Calculated properties

r²SCAN+D3(BJ)-ATM run on Sc₂AsTe [No. 194] finished: average volume per atom = 23 Å³ per atom
HSE06 run on cinnabar mercury telluride, +2.4% shear strain between [11-20] and [0001] finished: calculated lowest direct bandgap = 1.443 eV, strain energy per atom = 0.878 meV/atom, τ = 0.317 GPa; vs experimental value: unstrained HgTe (F-43m): band gap = 0.0 eV (300 K)
HSE06 run on Ta₂Nb [No. 139] (remark: without LO-TO splitting) finished: highest phonon wavenumber at q = 0 (without LO–TO splitting) = 185 cm-1
r2SCAN run on TaNb₅AsBi₅ [No. 44] finished: average volume per atom = 22 Å³ per atom
SOGGA11 run on Rb₂NaAuO [No. 123] finished: conduction-band effective mass = 0.46 m0
PET-OMat-S (machine-learned potential) run on LiAg2NbSeS3 [Cm] finished: enthalpy of formation = -0.7 eV per atom
HSE06 run on Na2MgSiS4 [I-42m] finished: calculated bandgap = 4.2 eV
PET-OMat-S (machine-learned potential) run on InGa₅AlSb₇ [No. 160] finished: wavenumber of the lowest-lying optical phonon at the Brillouin zone centre (negative if imaginary) = 23.85 cm-1, mean phonon thermal conductivity κ_ph at a temperature of 300 K = 10.29 W/m-K, lattice contribution to the thermal conductivity normal to the c axis at room temperature = 11.41 W/m-K, phonon thermal conductivity along the c-axis at room temperature = 8.075 W/m-K, isotropic average of the lattice thermal conductivity tensor at room temperature in the absence of isotopic disorder = 10.42 W/m-K